Crystal, Functional, Remark, W-O distance in the transition state (breaking bond) [Å], O-H distance in the transition state (forming bond) [Å], Magnitude of the transition state's imaginary frequency (rigid slab) [cm-1], Net Bader charge on the adsorbate in the transition state [e], Zero-point correction to the forward barrier [eV]
reaction of W(OH)* with H* forming W* and H2O* on W(110), rev-vdW-DF2, "the saddle is only one stage's, and another may be higher; DFT didn't follow the whole path", 3.86, 0.97, 73, -0.21, 0.09
reaction W(OH)* + H* → W* + H2O* on Si-terminated tetragonal WSi2(112), rev-vdW-DF2, "the saddle is only one stage's, and another may be higher; DFT didn't follow the whole path", 2.09, 1.40, 1430, 0.01, -0.08